Computed values

[PBEsol on r2SCAN geometries] RuSi (No. 221), vacancy-mediated potassium diffusion, Ru sublattice, paired with V_Ru, rich limits at the elemental references or the onset of spontaneous vacancy formation, other compounds not considered (remark: the same calculation in r2SCAN missed its lab check; may not be converged with the cell's size; an upper bound; diffusion in real samples may be far faster): activation energy of diffusion with equilibrium vacancies (Ru-rich) = 4.51 eV, activation energy of diffusion with equilibrium vacancies (Si-rich) = 3.59 eV
[r2SCAN] TiSi2 (Cmcm), Fe migration by the vacancy mechanism, on Ti's site, paired with a vacancy of Ti, axes a < c < b, rich limits set by the pure elements or spontaneous vacancies, ignoring other compounds (remark: this method missed its lab check; an upper bound; diffusion in real samples may be far faster): activation energy of diffusion with equilibrium vacancies (Ti-rich) = 6.85 eV, activation energy of diffusion with equilibrium vacancies (Si-rich) = 5.44 eV
[r2SCAN] V2N (No. 162), vacancy-mediated indium diffusion, substitutional on the V site, paired with a V vacancy, chemical potentials limited by the elemental phases or spontaneous vacancy formation, competing compounds neglected (remark: this method missed its lab check; diffusion in real samples may be far faster): activation energy of diffusion with equilibrium vacancies (V-rich) = 4.98 eV, activation energy of diffusion with equilibrium vacancies (N-rich) = 3.33 eV
[optB86b-vdW on r2SCAN geometries] Zr (No. 194), vacancy-mediated hafnium diffusion, occupying the Zr lattice site, associated with a missing Zr atom (remark: the same calculation in r2SCAN missed its lab check on differences between solutes): activation energy of diffusion with equilibrium vacancies = 2.91 eV, activation energy of diffusion at a fixed vacancy concentration = 0.74 eV
[PBEsol on r2SCAN geometries] Al2Au (No. 225), vacancy-mediated nickel diffusion, Al sublattice, paired with V_Al, rich limits at the elemental references or the onset of spontaneous vacancy formation, other compounds not considered (remark: the same calculation in r2SCAN missed its lab check; an upper bound; diffusion in real samples may be far faster): activation energy of diffusion with equilibrium vacancies (Au-rich) = 1.90 eV, activation energy of diffusion with equilibrium vacancies (Al-rich) = 2.57 eV
[optB86b-vdW on r2SCAN geometries] WC (P-6m2), Ga migration by the vacancy mechanism, on C's site, paired with a vacancy of C, rich limits set by the pure elements or spontaneous vacancies, ignoring other compounds (remark: the same calculation in r2SCAN missed its lab check; diffusion in real samples may be far faster): activation energy of diffusion with equilibrium vacancies (W-rich) = 4.98 eV, activation energy of diffusion with equilibrium vacancies (C-rich) = 5.47 eV
[r2SCAN] W2C (No. 162), vacancy-mediated manganese diffusion, W sublattice, paired with V_W, rich limits at the elemental references or the onset of spontaneous vacancy formation, other compounds not considered (remark: this method missed its lab check; a lower path may be missing; diffusion in real samples may be far faster): activation energy of diffusion with equilibrium vacancies (W-rich) = 4.11 eV, activation energy of diffusion with equilibrium vacancies (C-rich) = 4.07 eV
[r2SCAN] ZrB2 (No. 191), vacancy-mediated tin diffusion, Zr sublattice, paired with V_Zr, rich limits at the elemental references or the onset of spontaneous vacancy formation, other compounds not considered (remark: this method missed its lab check; may not be converged with the cell's size; diffusion in real samples may be far faster): activation energy of diffusion with equilibrium vacancies (Zr-rich) = 9.77 eV, activation energy of diffusion with equilibrium vacancies (B-rich) = 6.58 eV